First-principles data

Crystal; Space group; System; Method; Remark; Result
WSe2; P63/mmc; 2H polytype, in tension along [0001], other stresses relaxed; rev-vdW-DF2; -; "true tensile stress (at 1% tensile strain) 0.36 GPa; true tensile stress (at 2.5% tensile strain) 0.78 GPa; true tensile stress (at 5% tensile strain) 1.22 GPa; true tensile stress (at 7.5% tensile strain) 1.46 GPa; true tensile stress (at 10% tensile strain) 1.49 GPa; true tensile stress (at 11.4% tensile strain) 1.50 GPa"
W; Pm-3n; A15 crystal, stretched in the [111] direction, cell otherwise free to relax; DFT-PBEsol; -; "true tensile stress (at 1% tensile strain) 2.73 GPa; true tensile stress (at 2.5% tensile strain) 6.69 GPa; true tensile stress (at 5% tensile strain) 12.8 GPa; true tensile stress (at 7.5% tensile strain) 18.3 GPa; true tensile stress (at 10% tensile strain) 22.9 GPa; true tensile stress (at 12.5% tensile strain) 26.7 GPa"
VAl3; I4/mmm; D0₂₂-type, tensile strain along [001] with all other stress components relaxed; DFT-r2SCAN; run without spin, though a magnetic state lies lower at the highest stress; "true tensile stress (at 1% tensile strain) 2.66 GPa; true tensile stress (at 2.5% tensile strain) 6.47 GPa; true tensile stress (at 5% tensile strain) 12.3 GPa; true tensile stress (at 7.5% tensile strain) 17.3 GPa; true tensile stress (at 10% tensile strain) 21.6 GPa; true tensile stress (at 12.5% tensile strain) 25.1 GPa"
NbN; Fm-3m; [211] tensile deformation with full transverse and shear relaxation; DFT-r2SCAN; in r2SCAN the structure is unstable, or nearly so, even before it's strained; "true tensile stress (at 15% tensile strain) 25.4 GPa; true tensile stress (at 17.5% tensile strain) 30.3 GPa; true tensile stress (at 20% tensile strain) 34.5 GPa; true tensile stress (at 22.5% tensile strain) 37.3 GPa; true tensile stress (at 25% tensile strain) 38.0 GPa; true tensile stress (at 26.2% tensile strain) 37.6 GPa"